DFT results

formula, system, method, remark, result
Ir(111) (clean surface), "Cl atom (bonded to 3 Ir of the surface) of the adsorbed product of the step MoO2Cl2 → MoO2Cl* + Cl*, areal coverage of 0.98 per square nanometer", RPBE ΔSCF on r2SCAN+rVV10 geometries, "its lab check passed, but had no case like this; the product may have lower forms", "core-level Cl 2p3/2 binding energy (from the Fermi level, calibrated to one measured line) 198.80 eV"
low-cristobalite SiO2 (101) facet terminated by single silanols at 4.9/nm², "Cl atom (bonded to Al; accepting 2 H bonds from O) of intact adsorbed AlMe2Cl, areal coverage of 0.61 per square nanometer", r2SCAN ΔSCF on r2SCAN+rVV10 geometries, "its lab check passed, but had no case like this", "core-level Cl 2p3/2 binding energy (from the vacuum level of the adsorbate-free surface, calibrated to one measured line) 204.63 eV"
gaseous aluminium monochloride (AlCl), "Cl atom (bonded to Al), isolated-molecule calculation", PBEsol ΔSCF on r2SCAN+rVV10 geometries, "its lab check passed, but lacked some of these elements", "core-level Cl 2p3/2 binding energy (from the vacuum level, calibrated to one measured line) 205.47 eV; core-level Cl 2p3/2 binding-energy shift (relative to Cl bonded to H in gaseous HCl) -1.92 eV"
Mo(110) (clean surface), "Cl atom (bonded to 3 Mo of the surface; one of 3 alike) of reacted SiHCl3 (split into SiH (on Mo) and 3 × Cl (on Mo)), areal coverage of 0.89 per square nanometer", PBEsol ΔSCF on r2SCAN+rVV10 geometries, "its lab check passed, but had no case like this; other products may be lower", "core-level Cl 2p3/2 binding energy (from the Fermi level, calibrated to one measured line) 199.49 eV"
clean RuAl(110), "Cl atom (in Cl2Si; bonded to Si; one of 2 alike) of reacted SiHCl3 (split into Cl2Si (on Ru), H (on Ru) and Cl (on Al and Ru)), areal coverage of 1.00 per square nanometer", RPBE ΔSCF on r2SCAN+rVV10 geometries, "its lab check passed, but had no case like this; other products may be lower", "core-level Cl 2p3/2 binding energy (from the Fermi level, calibrated to one measured line) 198.60 eV"
Ru(0001) (clean surface), "Cl atom (bonded to Mo, and to 2 Ru of the surface; one of 2 alike) of intact adsorbed MoO2Cl2, areal coverage of 0.99 per square nanometer", RPBE ΔSCF on r2SCAN+rVV10 geometries, "its lab check passed, but had no case like this; partly dissociated, with a bond stretched by over 18%; at best metastable, as a reacted form is lower", "core-level Cl 2p3/2 binding energy (from the Fermi level, calibrated to one measured line) 198.78 eV"
"bare Si(100), with buckled dimers (p(2×2))", "Cl atom (in Cl3Hf; bonded to Hf; one of 3 alike) of the adsorbed product of the step HfCl4 → HfCl3* + Cl*, coverage 0.85 per nm²", r2SCAN ΔSCF on r2SCAN+rVV10 geometries, "its lab check passed, but had no case like this; the product may have lower forms", "core-level Cl 2p3/2 binding energy (from the vacuum level of the adsorbate-free surface, calibrated to one measured line) 203.56 eV"
"bare NiSi(010), in the setting Pnma, whose b is the shortest axis", "Cl atom (bonded to Si of the surface; one of 2 alike) of reacted SnCl4 (split into Cl2Sn (on Ni and Si) and 2 × Cl (on Si)), coverage 0.89 per nm²", RPBE ΔSCF on r2SCAN+rVV10 geometries, "its lab check passed, but had no case like this; the thin slab distorts; the surface is metastable, as it has a lower form; other products may be lower", "core-level Cl 2p3/2 binding energy (from the Fermi level, calibrated to one measured line) 198.74 eV"
β-Si3N4(10-10) with 4.5 NH2 and 4.5 NH per nm², "Cl atom (in Cl3Hf; bonded to Hf; accepting an H bond from N; one of 2 alike) of the adsorbed product of the step N-H* + HfCl4 → N-HfCl3* + HCl, coverage 0.76 per nm²", HSE06 ΔSCF on r2SCAN+rVV10 geometries, "its lab check passed, but had no case like this; the product may have lower forms", "core-level Cl 2p3/2 binding energy (from the vacuum level of the adsorbate-free surface, calibrated to one measured line) 202.99 eV"
bare a-Al2O3, "Cl atom (bonded to Hf; Cl-Hf 2.36 Å) of intact adsorbed HfCl4, areal coverage of 0.90 per square nanometer", PBEsol ΔSCF on r2SCAN+rVV10 geometries, "its lab check passed, but had no case like this; one small patch, and a learned potential made the glass; at best metastable, as a reacted form is lower", "core-level Cl 2p3/2 binding energy (from the vacuum level of the adsorbate-free surface, calibrated to one measured line) 204.70 eV"
bare monoclinic HfO2(-111), "Cl atom (bonded to Hf of the surface) of the adsorbed product of the step HfCl3* → HfCl2* + Cl* (earlier: HfCl4 dissociates at its bond to Cl), coverage 0.76 per nm²", HSE06 ΔSCF on r2SCAN+rVV10 geometries, "its lab check passed, but had no case like this; the product may have lower forms", "core-level Cl 2p3/2 binding energy (from the vacuum level of the adsorbate-free surface, calibrated to one measured line) 202.71 eV"
W(110) (clean surface), "Cl atom (bonded to 3 W of the surface) of reacted SiHCl3 (split into Cl2HSi (on W) and Cl (on W)), areal coverage of 0.88 per square nanometer", RPBE ΔSCF on r2SCAN+rVV10 geometries, "its lab check passed, but had no case like this; other products may be lower", "core-level Cl 2p3/2 binding energy (from the Fermi level, calibrated to one measured line) 199.66 eV"
bare a-InGaZnO4, "Cl atom (bonded to Ga of the surface) of reacted Si2Cl6 (split into Cl5Si2 (on O and Zn) and Cl (on Ga)), areal coverage of 0.86 per square nanometer", HSE06 ΔSCF on r2SCAN+rVV10 geometries, "its lab check passed, but had no case like this; one small patch, and a learned potential made the glass; other products may be lower", "core-level Cl 2p3/2 binding energy (from the vacuum level of the adsorbate-free surface, calibrated to one measured line) 204.72 eV"
bare Cu(111), "Cl atom (bonded to 3 Cu of the surface) of reacted ZnCl2 (split into ClZn (on Cu) and Cl (on Cu)), coverage 1.14 per nm²", RPBE ΔSCF on r2SCAN+rVV10 geometries, "its lab check passed, but had no case like this; other products may be lower", "core-level Cl 2p3/2 binding energy (from the Fermi level, calibrated to one measured line) 198.36 eV"
hydroxylated (111) surface of MgO with a bridging OH coverage of 13.1 nm⁻², "Cl atom (in ClMoO2; bonded to Mo; accepting an H bond from O) of the adsorbed product of the step O-H* + MoO2Cl2 → O-MoO2Cl* + HCl, areal coverage of 1.09 per square nanometer", r2SCAN ΔSCF on r2SCAN+rVV10 geometries, "its lab check passed, but had no case like this; the product may have lower forms", "core-level Cl 2p3/2 binding energy (from the vacuum level of the adsorbate-free surface, calibrated to one measured line) 201.39 eV"
"TiN(111), with a full layer of NH in the places of the next N", "Cl atom (in Cl3Hf; bonded to Hf; accepting an H bond from N; one of 3 alike) of the adsorbed product of the step N-H* + HfCl4 → N-HfCl3* + HCl, coverage 1.08 per nm²", r2SCAN ΔSCF on r2SCAN+rVV10 geometries, "its lab check passed, but had no case like this; an idealized termination; the product may have lower forms", "core-level Cl 2p3/2 binding energy (from the Fermi level, calibrated to one measured line) 198.58 eV"